When BaSrIn2O6 in Fm-3m is calculated with PBEsol (remark: doubtful: the cell and its end members may not have kept one structure), the energy of mixing from BaInO3 and SrInO3 in the Pm-3m structure is 2.519 meV/atom.